DFT results

zincblende magnesium selenide ([001]–[110] shear strain: +1.12%) was studied in PBEsol+D3(BJ), where its me* equals 0.19 m0.